Simulation summary

We ran PBE+U on Cs2TlNiF6 (cesium thallium nickel fluoride) (Fm-3m) and found that its net magnetization is 0.12 μ_B/atom. We ran PBEsol on intermetallic CoFePt2 (P4/mmm) (remark: not the ground state) and found that its net magnetization is 0.00 μ_B/atom. We ran LAK on TiVO4 (I-4m2) and found that its net magnetization is 0.17 μ_B/atom. When intermetallic EuBi3 (P4/mmm) (on the lattice of EuSn3) is calculated with r²SCAN, the net magnetization is 0.00 μ_B/atom. When CoNiF4 (cobalt nickel fluoride) (Cmmm) (+2.4% biaxial strain in the (001) plane) is calculated with LDA+U (remark: doubtful: the cell isn't fully relaxed), the net magnetization is 0.17 μ_B/atom. We ran rSCAN on FeGe2 (Fmmm) and found that its net magnetization is 0.00 μ_B/atom. Experiment gives Fe2B (Al2Cu type, I4/mcm) a saturation moment per atom of 1.28 μB (bulk magnetic measurements). When Fe2B (iron boride) (I4/mcm) (spins alternating (001) planes) is calculated with LDA (remark: doubtful), the net magnetization is 0.00 μ_B/atom. When PrOCl (P4/nmm) is calculated with PBEsol, the net magnetization is 0.67 μ_B/atom. When MoReSe4 (molybdenum rhenium selenide) (P-6m2) is calculated with rSCAN, the net magnetization is 0.17 μ_B/atom. We ran revPBE on TiV2NbO8 (titanium vanadium niobium oxide) (Cmmm) and found that its net magnetization is 0.25 μ_B/atom. When Cs2Fe3CoF10 (cesium iron cobalt fluoride) (P-1) is calculated with PBE+U, the net magnetization is 0.06 μ_B/atom. When MoSn2Se6 (molybdenum tin selenide) (C2/m) is calculated with rev-vdW-DF2 (remark: not the ground state), the net magnetization is 0.07 μ_B/atom. We ran LDA on SmMn2Si2 (I4/mmm) (-2% biaxial strain in the (001) plane) and found that its net magnetization is 1.69 μ_B/atom. We ran PBEsol+U on Mg4MnO5 (magnesium manganese oxide) (R-3m) (-1.6% uniaxial strain along [0001]) and found that its net magnetization is 0.50 μ_B/atom. When intermetallic LuVHg (Fmm2) (-1% biaxial strain in the (010) plane) is calculated with PBEsol, the net magnetization is 0.00 μ_B/atom. We ran WC on K2NiF4-type Sr2MnO4 (remark: not the ground state) and found that its net magnetization is 0.43 μ_B/atom.